RhRu$_{3}$ [Pm$\bar{3}$m], +3% biaxial strain in the (110) plane by PBEsol+SOC => computed band gap 0.0 eV